Within DD-RSH-CAM, orthorhombic Sn2MgO3 (Pmn2_1) is found to have a median energy of the optical transitions of 5.351 eV. A neutral missing Zr atom (v_Zr) in hexagonal Hf2Zr3Sb3 (P6_3/mcm) (32 atoms per supercell) was studied in PBEsol, where its density of states within about 0.4 eV of the Fermi level equals 0.729 states/eV per atom. CsCd4P3 (P4/mmm) was studied in r2SCAN, where its lattice constant a equals 4.441 Å and its lattice constant c equals 10.70 Å. Within SevenNet-0 (machine-learned potential), a neutral missing vanadium atom (Va_V) (next to 8 V) in trigonal V2Ru (P-3m1) (36-atom supercell, V-rich conditions) is found to have a formation energy of 1.66 eV. Within PBEsol, CoIrSb2P2 (Pc) is found to have a volume of 17.2 Å³ per atom. Within SevenNet-0 (machine-learned potential), a neutral missing P atom (v_P) (site 4 of 5) in monoclinic SbP5 (Cm) (60-atom supercell, Sb-rich conditions) (remark: doubtful: it includes the strain energy of another functional's geometry) is found to have a formation energy of 0.87 eV. triclinic RbSbS2 (P-1) was studied in r²SCAN-L, where its computed band gap equals 2.12 eV. Within r2SCAN, Ag3InAl2Se6 (I-4) is found to have a lattice constant a of 6.052 Å and a lattice constant c of 33.74 Å.